Q: What does PBEsol give for rhombohedral AuScS2 in R-3m, #166?
A: The frequency of the lowest Γ-point optical mode (negative values denote imaginary frequencies) is 72.93 cm-1, the average high-frequency dielectric constant is 8.474 and the long-wavelength index of refraction (isotropic average) is 2.911.

Task: estimate the vdW-DF2 result for cubic Li6SbO5I in F-43m, #216.
Answer: bulk modulus B0 51 GPa

Task: estimate the SevenNet-0 (machine-learned potential) result for triclinic GaPO2S2 in P1, #1.
Answer: ΔEf -1.23 eV/atom

Task: estimate the PBEsol result for orthorhombic Hg2Mg2S3Se in Pmm2, #25.
Answer: ΔEf -0.77 eV/atom

Task: estimate the SCAN+rVV10 result for Rh3Sn in P63/mmc (on the lattice of Ni3Sn) (remark: doubtful).
Answer: mean density of states in a window of roughly ±0.2 eV centred on EF 0.637 states/eV per atom

Q: What does LAK give for tetragonal Rb2SeI4 in I4/mmm, #139 (at the lattice parameters of K2SeI4)?
A: The theoretical minimum direct band gap is 1.752 eV.

Q: What does r2SCAN+SOC give for orthorhombic CuPtAl2 in Cmmm, #65 (at the lattice parameters of IrPtAl2)?
A: The mean density of states in a window of roughly ±0.2 eV centred on EF is 0.261 states/eV per atom and the ⟨vF⟩ is 8.295 10⁵ m/s.

Q: What does r2SCAN give for orthorhombic Al4CS2O2 in Cmc21, #36?
A: The average volume per atom is 16.3 Å³/atom.

Q: What does PET-OMAD-S (machine-learned potential) give for tetragonal RhAlCu4 in P4/mmm, #123?
A: The frequency of the lowest Γ-point optical mode (negative values denote imaginary frequencies) is 125.6 cm-1.

Task: estimate the LDA result for Cd2MgS3 in P63mc.
Answer: average volume per atom 23.8 Å³/atom

Task: estimate the PBEsol result for rhombohedral ScZrN2 in R-3m, #166.
Answer: orientationally averaged ρλ figure of merit 10.25 10⁻¹⁶ Ω m², ρλ perpendicular to the c-axis 10.22 10⁻¹⁶ Ω m², out-of-plane (c-axis) ρλ product 10.30 10⁻¹⁶ Ω m², Poisson's ratio (Voigt–Reuss–Hill average) 0.207, polycrystalline longitudinal sound velocity 8.912 km/s and transverse wave speed cT in a polycrystalline solid 5.419 km/s

Task: estimate the AM05 result for 4H-silicon carbide.
Answer: theoretical minimum direct band gap 3.246 eV
When SiC (3C, F-43m) is measured, the smallest direct gap is 6.0 eV (298 K).

Task: estimate the PBEsol result for hexagonal NbCoGe in P63mc, #186.
Answer: bulk modulus B0 190 GPa

Task: estimate the PBEsol result for tetragonal MnNiSi4 in P4/mmm, #123.
Answer: frequency of the lowest Γ-point optical mode (negative values denote imaginary frequencies) 91.41 cm-1

Task: estimate the PBEsol result for tetragonal Sc2AuIn in P4/mmm, #123 (under 1 GPa).
Answer: mean density of states in a window of roughly ±0.2 eV centred on EF 0.795 states/eV per atom

Task: estimate the r2SCAN result for hexagonal LaPtGe in P63/mmc, #194.
Answer: D_calc 9.771 g/cm3, mean nearest-neighbor separation 2.762 Å, a 4.332 Å, c 8.502 Å and average of the 3 shortest interatomic distances from the Pt site 2.501 Å